First-principles data

PBEsol predicts that the band of the torsion of OH bonded to Si (one mode per cell) at the reacting site before the step O-HfBr3* + H2S → O-HfBr2(SH)* + HBr (earlier: HfBr4 binds at O-H and loses Br as HBr) on (101)-oriented alpha-cristobalite SiO2 with 4.9 Q3 Si-OH surface sites per nm² (simulation cell of 1.6 nm²) (remark: not checked against measurements; rough, from few k-points) has an in-plane infrared intensity Ix + Iy per cell of 94 km/mol.